First-principles data

PbSnHfZrO6 (F-43m) by PBEsol → average electron effective mass 0.25 m_e
orthorhombic YAl₂GaN₄ (Cmmm, No. 65), (010) plane strained biaxially by +4.5% by RPBE → average electron effective mass 0.18 m_e